1. Hf5N4 (I4/m), -1.2% isotropic strain within the (110) plane: r²SCAN (remark: doubtful: the k-mesh, or the interpolation on it, may be too coarse) DOS within ~0.2 eV of EF 0.430 states/eV per atom
2. Co4CdIn3 (P4/mmm), on the lattice of Co4ZnIn3: r2SCAN+rVV10 DOS within ~0.2 eV of EF 0.490 states/eV per atom